Computed values

Within r²SCAN molecular dynamics, the recoil ejection of Al from the surface of AlN(10-10) with F on all top-layer Al sites and H on all top-layer N sites, one atom per site (Al sitting 2.45 Å below the top atom, 4-fold coordinated to substrate N, one run after a 23.61 eV kick straight out along the normal, lateral cell area 0.93 nm², 0 K) is found to have a restoring force F acting on the recoiling Al atom at 35.61 fs of 2.69 eV/Å, a restoring force F acting on the recoiling Al atom at 43.07 fs of 1.76 eV/Å, a restoring force F acting on the recoiling Al atom at 50.5 fs of 1.82 eV/Å, a restoring force F acting on the recoiling Al atom at 59.88 fs of 1.76 eV/Å, a restoring force F acting on the recoiling Al atom at 68.67 fs of 1.25 eV/Å and a restoring force F acting on the recoiling Al atom at 79.17 fs of 0.58 eV/Å.